* polar orthorhombic (Pca21) ZrO2 with Sr on 6.25% of the cation sites and Ta on 12.5% of the cation sites, stress-free, one quasi-random Zr26Ta4Sr2O64 cell, uniform polarization reversal with the polar and spacer layers swapping roles: DFT (r2SCAN) (remark: not checked against measurements) energy of the reversed state relative to the start, with the dopants left in place 4.7 meV per formula unit, spontaneous polarization (half the charge switched along c) 44.1 μC/cm²
* amorphous phase of Zr2Al2O7, reaction Zr-O + H2 → Zr-H + H-O of one molecule with one Zr-O bond, at one representative 2.21 Å Zr–O bond, attacked Zr coordinated by 7 O, leaving O by 2 Al and 1 Zr at 97° and 139° to that bond: transition-state theory on r²SCAN+rVV10 (remark: not checked against measurements; a learned potential made the glass; may be several orders of magnitude too high; the search is unsure in glasses with a metal; includes the molecule's move from another atom, where it may react more easily; rough, as the saddle's unstable mode wasn't resolved; the attacked bond doesn't fully break; a higher saddle may lie on the way; no tunnelling or back reaction) log10 of the rate constant in s⁻¹ (once the molecule is beside the bond, 25 °C) -10.2
* amorphous In-Ga-Zn-O (In:Ga:Zn = 10:1:1), O atom (bonded to 2 In and 1 Ga at 1.85 to 2.24 Å), quenched, defect-free, sample ID 5: HSE06 on r²SCAN geometries (remark: such values missed their lab check; a learned potential made the glass) quadrupole coupling C_Q of ¹⁷O -3.11 MHz
* zinc-blende ZnS(110) with 1 ML of H2S (one per surface Zn), one-third dissociated into SH and H, band of the wag of SH2 bonded to Zn (mixed with the rock of SH2 bonded to Zn; the higher in wavenumber of 2 such; one mode per cell) at the reacting site after the step S-H* + SiMe3(NMe2) → S-SiMe3* + HNMe2, simulation cell of 1.2 nm²: DFT (PBEsol) (remark: not checked against measurements; the product may have lower forms; rough, from few k-points) infrared intensity (per cell, summed over both in-plane directions) 13 km/mol
* the gas-phase reaction In(NMe2)(OiPr)2 → In(OiPr)2 + NMe2: a collision-limit estimate on ωB97M(2)//PBE0-D3(BJ) (remark: not checked against measurements) log10 of an upper bound on the high-pressure rate constant in s⁻¹ (300 °C) -1.7, log10 of an upper bound on the high-pressure rate constant in s⁻¹ (400 °C) 1.5
* monoclinic HfO2(001) after fluorination, with 7.6 F atoms/nm² in bridge sites, intact adsorbed CO, surface coverage 0.95 nm⁻²: r²SCAN on r²SCAN+rVV10 geometries (remark: one of several forms of this termination; the surface is metastable, as it has a lower form) shift of the vacuum level by the adsorbate (relative to the adsorbate-free surface) -0.31 eV
* interstitial oxygen near the interface between amorphous HfO2 and the underlying amorphous In2O3, a-In2O3 side, 1.4 Å from interface 1, nearest neighbors 2 In and 1 O (q = +2), 4 In (q = -2): HISS (remark: one site in one model; includes a wider rearrangement of the stack; the defect moves or rebonds away from this site; not converged with the cell's size; its depth differs with its charge; the same calculation in HSE06 missed its lab check) effective correlation energy U (charge +1) -1.06 eV
* the reaction Ru(CH2CHCHCH2)(PhEt)* → Ru(CH2CHCHCH)(PhEt)* + H* on Ru(0001) precovered with 7.5 CO per nm², 1.59 nm² cell, PhEt: ethylbenzene: rev-vdW-DF2 (remark: this method missed its lab check on clean surfaces' barriers) energy of the transition state relative to the gas-phase reactant -1.68 eV
* amorphous phase of As2Se3, reaction As-Se + NH3 → As-NH2 + H-Se of one molecule with one As-Se bond, local geometry of one site picked for low-energy transition and final states: 2.43 Å bond from the attacked As (3 Se ligands) to the leaving Se (bound to 2 As, 91° apart): r²SCAN+rVV10 (remark: not checked against measurements; a learned potential made the glass) energy of the molecule beside the bond before it reacts (relative to the free gas and the empty glass) -0.26 eV
* gaseous Ti(C5Me5)H3, name: trihydrido(pentamethylcyclopentadienyl)titanium: binary-encounter-Bethe (BEB) theory on Hartree-Fock orbitals with an ωB97M-V threshold (remark: not checked against measurements) electron-impact ionization rate coefficient (Maxwellian electrons, kT = 2 eV) 8.9e-16 m³/s, electron-impact ionization rate coefficient (Maxwellian electrons, kT = 3 eV) 6.2e-15 m³/s, electron-impact ionization rate coefficient (Maxwellian electrons, kT = 5 eV) 3.8e-14 m³/s, electron-impact ionization rate coefficient (Maxwellian electrons, kT = 10 eV) 1.9e-13 m³/s
* gas-phase addition Mo((CH3)3CN)2(N(CH3)2)2 + HCl → Mo((CH3)3CNH)((CH3)3CN)(N(CH3)2)2Cl: PW6B95-D3(BJ)//ωB97X-D3(BJ) (remark: not checked against measurements) reaction enthalpy at 298 K -84.6 kJ/mol
* diamond cubic Si (space group Fd-3m), Sn on Si's site next to Te on Si's site, charge +1, spin 1/2, about C3v symmetry, nucleus: Te with 3 Si at 2.62 to 2.63 Å and 1 Sn at 2.83 Å, part of the defect, 2.62 Å from the atom with the most spin: DD-PBE0 on HSE06 geometries (remark: probably depends on the cell's size) net spin on the atom (in its Voronoi cell) 0.021 electrons
* α-cristobalite SiO2 (101) with silanol number αOH = 4.9 nm⁻² (single silanols), N atom (in NH; bonded to H, and to O of the surface; accepting an H bond from O) of reacted atomic N (turned into NH (with H from the slab, on O)), surface coverage 0.61 nm⁻²: r²SCAN ΔSCF on r²SCAN+rVV10 geometries (remark: not checked against measurements; other products may be lower; about the mean of a spin-split line) initial-state part of the N 1s shift (relative to N bonded to 3 H in gaseous NH3) 3.14 eV
* amorphous InGaZnO4, Ga atom (neighbours O at 1.80, 1.82, 1.86 and 1.89 Å; nearest metal Zn at 2.90 Å; 3.65 Å from the defect) at interstitial H (charge +1; as a hydroxyl; nearest metals Ga at 2.6 Å, In at 2.7 Å, In at 2.7 Å, Ga at 3.0 Å and Zn at 3.4 Å): HSE06 on r²SCAN geometries (remark: such values missed their lab check; a learned potential made the glass; includes a lasting rearrangement of the glass) quadrupole coupling C_Q of ⁷¹Ga 14.3 MHz, field-gradient asymmetry η 0.82
* 4H-SiC (space group P63mc), Sc on Si's site next to Sc on Si's site, on the quasi-cubic site of Si and the quasi-cubic site of Si, net spin 1 μB at charge -1 and 0 μB at charge -2: DFT (r2SCAN) (remark: the pair isn't bound at some charges; such values missed their lab check) relaxation energy (charge -1, from the geometry of charge -2) 0.15 eV, Huang Rhys factor (charge -1, from the geometry of charge -2) 2.0, effective phonon energy (charge -1, along the -1/-2 configuration coordinate) 43 meV, relaxation energy (charge -2, from the geometry of charge -1) 0.29 eV, Huang Rhys factor (charge -2, from the geometry of charge -1) 4.4, effective phonon energy (charge -2, along the -1/-2 configuration coordinate) 55 meV
* monoclinic zirconia (space group P21/c, #14), carbon dopant on an oxygen site neighboring a lanthanum dopant on a zirconium site, q = -1, 4-fold coordinated O site, host O–Zr bond lengths 2.15–2.27 Å: DFT (r2SCAN) (remark: such values missed their lab check, which had only other elements) initial-state Zr 3d binding-energy shift from the perfect crystal (one atom 2.6 Å from the defect's centre, the lower in value of 2 sorts there) -1.03 eV, initial-state Zr 3d binding-energy shift from the perfect crystal (one atom 2.6 Å from the defect's centre, the higher in value of 2 sorts there) -0.92 eV, initial-state Zr 3d binding-energy shift from the perfect crystal (one atom 2.9 Å from the defect's centre) -0.30 eV
* gas-phase dissociative electron attachment e⁻ + SbH2(OSiMe3) → SbH(OSiMe3) + H⁻: r²SCAN-D4//ωB97X-D3(BJ) (remark: not checked against measurements) thermochemical threshold energy at 0 K 1.95 eV
* AlF3, recoiling Al atom, α-AlF3 structure, bonded to 6 F, 176-atom cell at 0 K, kicked about 3° off [0001], 52° from pointing at a bonded neighbour, on a line that passes 1.4 Å from the F atom 1.1 Å ahead, one trajectory after a recoil of 9.09 eV: r²SCAN molecular dynamics kinetic energy of the struck atom (at 35.54 fs) 0.22 eV, kinetic energy of the struck atom (at 55.97 fs) 0.07 eV, kinetic energy of the struck atom (at 80.49 fs) 0.00 eV, kinetic energy of the struck atom (at 121.35 fs) 0.10 eV, kinetic energy of the struck atom (at 182.65 fs) 0.01 eV
* reaction Al(CH3)(Cp)* → Al(Cp)* + CH3* on θ-CuAl2(101): non-spin-polarized r²SCAN+rVV10//rev-vdW-DF2 (remark: the same calculation in rev-vdW-DF2 missed its lab check; these minima needn't be the lowest) forward barrier from the local minimum just before the transition state 0.244 eV, reverse barrier from the local minimum just after the transition state 0.830 eV
* wurtzite zinc oxide (space group P63mc, #186), silver dopant on a zinc site neighboring a zinc monovacancy, spin state with total moment 0 μB for defect charge -1 and 1 μB for defect charge -2: HSE06 + one-dimensional multiphonon theory (remark: such values missed their lab check badly, and real capture can be far faster) direct multiphonon capture cross-section at 300 K (electron capture at charge -1) 3.9e-18 cm², direct multiphonon capture cross-section at 150 K (electron capture at charge -1) 3.7e-19 cm², direct multiphonon capture cross-section at 450 K (electron capture at charge -1) 1.6e-17 cm², direct multiphonon capture coefficient at 300 K (electron capture at charge -1) 9.2e-11 cm³/s, activation energy of the capture cross-section near 300 K (electron capture at charge -1) 0.09 eV
* an O vacancy near the interface of HfSiO4 on Si(001), 2.7 Å into the amorphous HfSiO4 from interface 1, the upper (001) face of Si against HfSiO4, total charge 0, reaction: the O vacancy + H2 → 2 H on its cations: r²SCAN + harmonic transition-state theory (remark: one path at one site in one model; only H's modes are counted; no tunnelling; not checked against measurements) kinetic isotope effect on the forward rate, hydrogen over deuterium (at 125 °C) 2.5, kinetic isotope effect on the forward rate, hydrogen over deuterium (at 400 °C) 2.1
* Ge vacancy with added 3 H near the interface of pseudomorphic Si0.5Ge0.5 on Si(001), at a depth of 3.5 Å in the Si0.5Ge0.5 from interface 1: DFT (r2SCAN) (remark: one site in one model; a nearby site is lower; a lower state of another sort isn't counted; not checked against measurements) binding energy (positive if bound) relative to 3 separate atoms of interstitial H 8.1 Å into the Si0.5Ge0.5 (Fermi level at the VBM of Si0.5Ge0.5) 5.86 eV
* amorphous indium zinc oxide with an atomic In:Zn ratio of 2:1, In atom (with a share of the trapped electrons; neighbours O at 2.13, 2.13, 2.15 and 2.53 Å; nearest metal In at 2.84 Å; 2.26 Å from the defect) at an O vacancy holding one H (charge -1; as H on metal; the missing O was bonded to 4 In; nearest metals In at 2.0 Å, In at 2.2 Å, In at 2.3 Å, In at 2.6 Å and Zn at 3.5 Å): DFT (r2SCAN) (remark: not checked against measurements; a learned potential made the glass; it may ionize in a larger cell; metals trap two of the electrons, and in HSE06 such forms are almost never as stable as charge +1; without the cell's charged background, about 0.2 eV higher per unit of positive charge; with the core hole its sign may differ) initial-state In 1s binding-energy shift (relative to its element's mean in the defect-free film) 0.27 eV, initial-state In 1s binding-energy shift (relative to the same atom without the defect) 0.16 eV
* Co_Si at the Σ9 (221)[1-10] STGB in fluorite-type CoSi2, 2.36 at/nm² of solute: PBEsol + Landauer transport (remark: the same calculation in r2SCAN missed its lab check on pure metals' clean boundaries; a lower, rearranged form isn't counted; what a magnetic solute adds depends strongly on the functional; the functionals differ on the solute's moment; may not be converged; its magnetic state is unsure) specific resistance of one spin channel alone (spin up) 5.41 fΩ m², specific resistance of one spin channel alone (spin down) 5.41 fΩ m²